Calculated properties

gaseous AuCl(PF3) was studied in PBE0-D3(BJ), where its Au-Cl distance (centre to ligand) equals 2.233 Å, its Au-P distance (centre to ligand) equals 2.162 Å, its intrinsic atomic orbital charge on the central Au equals 0.38 e and its Bader charge on the central Au equals 0.19 e.